According to DFT (PBEsol), rhombohedral zirconium lead carbide Zr$_{3}$Pb$_{2}$C$_{2}$ in R$\bar{3}$m has a modulus of rigidity of 70 GPa and an elastic modulus of 174 GPa.
According to DFT (r2SCAN), Zr4N5 in C2/m has a modulus of rigidity of 124 GPa and an elastic modulus of 312 GPa.
At the DFT (r2SCAN) level, monoclinic CsLiB$_{2}$C$_{14}$ in P2/m shows a modulus of rigidity of 75 GPa and an elastic modulus of 185 GPa.
According to DFT (r2SCAN), tetragonal Ni-Pt-Sn compound NiPt$_{2}$Sn$_{6}$ in P4bm has a modulus of rigidity of 34 GPa and an elastic modulus of 92 GPa.